First-principles data

We ran r2SCAN+rVV10 on NO on Si(100)-(2×1) with each dimer atom capped by a single F (coverage 0.85 per nm², intact) (remark: at best metastable, as a reacted form is lower in r2SCAN+rVV10) and found that its closest-contact distance between adsorbate N and surface Si atoms not bonded to each other is 3.08 angstrom and its largest adsorption-induced change in N-O bond length is -0.005 angstrom.